- β-Ga2O3 (space group C2/m, #12), pair made of a N-on-O substitution and a Fe-on-Ga substitution (N_O–Fe_Ga), charge +1, spin 5/2, on the Ga site with 6 O at a mean 2.00 Å and the O site with 3 Ga at a mean 1.87 Å, about Cs symmetry, nucleus: Fe with 5 O at 1.94 to 2.13 Å and 1 N at 2.09 Å, part of the defect and with the most spin: r2SCAN on HSE06 geometries (remark: transition-metal guests' couplings missed their lab check; the orbital term is left out, and may be large) isotropic ⁵⁷Fe hyperfine coupling constant A_iso -16.1 MHz, anisotropic ⁵⁷Fe hyperfine coupling constant b (A∥ = a + 2b) -0.33 MHz